- methylated a-SiO2 slab modeling SiOCH, bearing 2.8 Si-CH3 groups and 1.4 OH groups per nm², reaction O-H* + HfCl4 → O-HfCl3* + HCl, 1.45 nm² cell, gas at 10 Pa: transition-state theory on HSE06-D3(BJ)//r²SCAN+rVV10 (remark: r2SCAN+rVV10 missed its lab check on sticking probabilities; one patch of a glass that a learned potential made; the slab may have a lower form) activation energy for reaction out of the adsorbed state from the Arrhenius equation at 250 °C 0.56 eV, log10 of the rate constant from the adsorbed state in s⁻¹ at 250 °C 7.0, log10 kr (reverse reaction, kr in s⁻¹) at 250 °C 9.0, log10 of the reaction probability at 250 °C -0.5
- amorphous Si3N4 with 4.3 NH2 and 4.3 NH per nm², reaction N-H* + SiH3(NiPr2) → N-SiH3* + HNiPr2 (SiH3(NiPr2) = (diisopropylamino)silane), 1.16 nm² cell, gas at 10 Pa: transition-state theory on optB88-vdW//r²SCAN+rVV10 (remark: r2SCAN+rVV10 missed its lab check on sticking probabilities; a lower path may exist; its edge-sharing tetrahedra may be unusually reactive; one patch of a glass that a learned potential made; the slab has a lower form) activation energy for reaction out of the adsorbed state from the Arrhenius equation at 250 °C 1.13 eV, log10 of the rate constant from the adsorbed state in s⁻¹ at 250 °C 0.5, log10 kr (reverse reaction, kr in s⁻¹) at 250 °C -2.2, log10 of the reaction probability at 250 °C -10.4